DFT results

| compound | case | functional | remark | ²H quadrupole coupling C_Q (eQV_zz/h) [MHz] | EFG asymmetry parameter η |
|---|---|---|---|---|---|
| amorphous InGaZnO$_4$ | H atom (neighbours In at 1.78 Å (which has 5 O), In at 2.31 Å (5 O); nearest O at 2.51 and 2.66 Å) at an O vacancy holding one H (charge +1; as H on metal; the missing O was bonded to 1 In, 1 Ga and 1 Zn; nearest metals In at 1.9 Å, Ga at 2.3 Å, Zn at 2.4 Å, In at 2.8 Å and In at 3.4 Å) | r²SCAN | such values missed their lab check, which had only other elements; a learned potential made the glass | 0.052 | 0.32 |
| amorphous In-Ga-Zn-O (In:Ga:Zn = 4:2:3) | H atom (neighbours Zn at 1.70 Å (which has 3 O), Zn at 1.71 Å (3 O); nearest O at 2.70 and 2.88 Å) at an O vacancy holding one H (charge +1; as H on metal; the missing O was bonded to 1 In, 1 Ga and 2 Zn; nearest metals Zn at 1.8 Å, Zn at 2.1 Å, In at 2.5 Å, Ga at 2.9 Å and Zn at 3.4 Å) | r²SCAN | such values missed their lab check, which had only other elements; a learned potential made the glass | 0.079 | 0.05 |